SnSSe (Cm), +1% biaxial strain parallel to (001) / PBE+D3(BJ) / elastic strain energy: 0.995 meV per atom / average in-plane stress (σ$_{xx}$ + σ$_{yy}$)/2 (tensile > 0): 0.693 GPa
TaMoCuAl$_{5}$ (P4/mmm), -2% biaxial strain parallel to (001) / SevenNet-0 (machine-learned potential) / elastic strain energy: 8.050 meV per atom / average in-plane stress (σ$_{xx}$ + σ$_{yy}$)/2 (tensile > 0): -4.454 GPa
orthorhombic platinum monosilicide, +0.8% [001] uniaxial strain / PET-OMAD-S (machine-learned potential) / elastic strain energy: 0.617 meV per atom / stress along the uniaxial loading direction (positive for tension): 1.607 GPa
Li$_{2}$TaNbO$_{6}$ (C2), +1% [010] uniaxial strain / SevenNet-l3i5+D3(BJ) (machine-learned potential) / elastic strain energy: 0.575 meV per atom / stress along the uniaxial loading direction (positive for tension): 1.547 GPa
KAlRu$_{2}$O$_{6}$ (Imm2), -1% biaxial strain parallel to (001) / LDA / elastic strain energy: 1.935 meV per atom / average in-plane stress (σ$_{xx}$ + σ$_{yy}$)/2 (tensile > 0): -3.067 GPa
Ta$_{2}$VC$_{3}$ (Immm), -1.5% biaxial strain parallel to (100) / LDA (remark: doubtful) / elastic strain energy: 11.11 meV per atom
TiVSe$_{2}$Te$_{2}$, 2D sheet, isotropic in-plane strain of +2% / PET-OMat-S (machine-learned potential) / elastic strain energy: 5.845 meV per atom / mean normal membrane stress (tension positive): 1.258 N/m
HgZnS$_{2}$ (P3m1), (11$\bar{2}$0) plane strained biaxially by +3%, remaining dimensions unchanged / r²SCAN / elastic strain energy: 19.03 meV per atom / average in-plane stress (σ$_{xx}$ + σ$_{yy}$)/2 (tensile > 0): 4.206 GPa